{"formula": "AlN (aluminum nitride)", "case": "pair made of a Be substitutional on Al and a Sc substitutional on Al (Be_Al–Sc_Al), charge +1, spin 1, about C1 symmetry, nucleus: Al with 4 N at 1.87 to 1.90 Å, 1.89 Å from the atom with the most spin", "xc": "HSE06", "remark": "the isotropic part lacks core polarization", "²⁷Al principal hyperfine constant Aii (smallest in magnitude) [MHz]": -12.8, "intermediate-magnitude principal component of A(²⁷Al) [MHz]": -14.3, "aluminum-27 A-tensor principal value with the largest magnitude [MHz]": -14.6}
{"formula": "α-Al2O3", "sg": "R-3c", "case": "Re on Al's site, charge +1, spin 3/2, about C3 symmetry, nucleus: Al with 6 O at 1.85 to 1.98 Å, 3.53 Å from the atom with the most spin, mean of 3 alike", "xc": "HSE06", "remark": "the isotropic part lacks core polarization", "²⁷Al principal hyperfine constant Aii (smallest in magnitude) [MHz]": 2.77, "intermediate-magnitude principal component of A(²⁷Al) [MHz]": 2.85, "aluminum-27 A-tensor principal value with the largest magnitude [MHz]": 4.71}